DFT results

Sr2Pt4AgSi3 [P-4m2] by DFT (r2SCAN) -> ratio of absorption cross-section to particle volume for a small sphere suspended in water at wavelengths of 400 to 700 nm 25 μm²/μm³, ratio of absorption cross-section to particle volume for a small sphere suspended in water at wavelengths of 700 to 1350 nm 6.6 μm²/μm³
ZrAgAu [P-6m2] by DFT (r2SCAN) -> ratio of absorption cross-section to particle volume for a small sphere suspended in water at wavelengths of 400 to 700 nm 15 μm²/μm³, ratio of absorption cross-section to particle volume for a small sphere suspended in water at wavelengths of 700 to 1350 nm 5.2 μm²/μm³
La3PdAu3 [Imm2] by DFT (r2SCAN) -> ratio of absorption cross-section to particle volume for a small sphere suspended in water at wavelengths of 400 to 700 nm 24 μm²/μm³, ratio of absorption cross-section to particle volume for a small sphere suspended in water at wavelengths of 700 to 1350 nm 6.1 μm²/μm³
Ba2Ga4Al [P21/m] by DFT (r2SCAN) -> ratio of absorption cross-section to particle volume for a small sphere suspended in water at wavelengths of 400 to 700 nm 12 μm²/μm³, ratio of absorption cross-section to particle volume for a small sphere suspended in water at wavelengths of 700 to 1350 nm 4.3 μm²/μm³
Au5SnGe [P4/mmm] by DFT (r2SCAN) -> ratio of absorption cross-section to particle volume for a small sphere suspended in water at wavelengths of 400 to 700 nm 15 μm²/μm³, ratio of absorption cross-section to particle volume for a small sphere suspended in water at wavelengths of 700 to 1350 nm 3.5 μm²/μm³
SrY3Mg4 [P4/mmm] by DFT (r2SCAN) -> ratio of absorption cross-section to particle volume for a small sphere suspended in water at wavelengths of 400 to 700 nm 25 μm²/μm³, ratio of absorption cross-section to particle volume for a small sphere suspended in water at wavelengths of 700 to 1350 nm 7.8 μm²/μm³
SrLa2Zn3 [P4/mmm] by DFT (r2SCAN) -> ratio of absorption cross-section to particle volume for a small sphere suspended in water at wavelengths of 400 to 700 nm 24 μm²/μm³, ratio of absorption cross-section to particle volume for a small sphere suspended in water at wavelengths of 700 to 1350 nm 5.4 μm²/μm³
WPd12 [Im-3] by DFT (r2SCAN) -> ratio of absorption cross-section to particle volume for a small sphere suspended in water at wavelengths of 400 to 700 nm 12 μm²/μm³, ratio of absorption cross-section to particle volume for a small sphere suspended in water at wavelengths of 700 to 1350 nm 4.6 μm²/μm³
LiV2O4 [R-3m] by r²SCAN+U -> ratio of absorption cross-section to particle volume for a small sphere suspended in water at wavelengths of 400 to 700 nm 2.2 μm²/μm³, ratio of absorption cross-section to particle volume for a small sphere suspended in water at wavelengths of 700 to 1350 nm 14 μm²/μm³
ScHfIrPt [F-43m] by DFT (r2SCAN) -> ratio of absorption cross-section to particle volume for a small sphere suspended in water at wavelengths of 400 to 700 nm 25 μm²/μm³, ratio of absorption cross-section to particle volume for a small sphere suspended in water at wavelengths of 700 to 1350 nm 5.3 μm²/μm³
CeCrGe3 [P6_3/mmc] by DFT (r2SCAN) -> ratio of absorption cross-section to particle volume for a small sphere suspended in water at wavelengths of 400 to 700 nm 11 μm²/μm³, ratio of absorption cross-section to particle volume for a small sphere suspended in water at wavelengths of 700 to 1350 nm 3.4 μm²/μm³
YAgIn2 [I4/mmm] by DFT (r2SCAN) -> ratio of absorption cross-section to particle volume for a small sphere suspended in water at wavelengths of 400 to 700 nm 15 μm²/μm³, ratio of absorption cross-section to particle volume for a small sphere suspended in water at wavelengths of 700 to 1350 nm 4.0 μm²/μm³